DFT results

rhombohedral Y₂Zn₁₇ (space group R3̄m) (+2.4% biaxial strain in the (0001) plane) was studied in revTPSS, where its reflectance at 589 nm equals 68.52 %, its refractive index at 589 nm equals 3.909, its refractive index at 193 nm equals 0.379 and its extinction coefficient at 193 nm equals 2.028.
rhombohedral Nb₂Co₃Zn₂ (space group R3̄m) (spins ferromagnetic) was studied in DFT-PBEsol, where its reflectance at 589 nm equals 51.10 %, its refractive index at 589 nm equals 3.987, its extinction coefficient at 589 nm equals 2.782, its refractive index at 193 nm equals 1.099 and its extinction coefficient at 193 nm equals 2.420.